compound  symmetry  case  functional  substitution energy E_sub [eV]
scandium hafnium telluride ScHfTe4  #10  Zr at the Hf position (ZrHf), 1 out of 4  r2SCAN+D3(BJ)  -0.19